Calculated properties

AM05 gives Al3As2Sb (I-4m2, no. 119) a mean atomic volume of 25.0 Å³ per atom.